Calculated properties

r2SCAN+rVV10 gives a surface O atom (bonded to 3 Mo, and to Hf of the adsorbate; 0.2 Å above the adsorbate-free surface's top heavy atom; one of 2 alike) beside reacted HfCp2Me2 (split into C11H13Hf (on O) and CH3 (on Mo)) on Mo(110)-(2×1) with 0.5 ML of O in threefold hollow sites (at a coverage of 0.89/nm²) (remark: other products may be lower) a length of the shortest oxygen–molybdenum bond of 2.05 Å, a longest O–Mo bond length of 2.20 Å and an O–Hf bond length to the adsorbate of 2.24 Å.